Calculated properties

compound	space group	theory	result
KAgTiTe3	#11	HSE06	calculated minimum vertical gap between the valence and conduction bands 0.52 eV; calculated SOC-corrected band gap 0.33 eV; calculated direct gap Eg,dir with spin-orbit coupling included 0.42 eV
(NH4)2(N2H6)(SO4)2	#2	HSE06	calculated minimum vertical gap between the valence and conduction bands 7.45 eV; calculated SOC-corrected band gap 7.39 eV
Mn3Sb2O4I4	Cmce	r²SCAN+U+rVV10	calculated minimum vertical gap between the valence and conduction bands 2.27 eV; calculated SOC-corrected band gap 2.19 eV
NaAgPuCl6	P-31c	r²SCAN+rVV10	calculated minimum vertical gap between the valence and conduction bands 0.84 eV; calculated SOC-corrected band gap 0.84 eV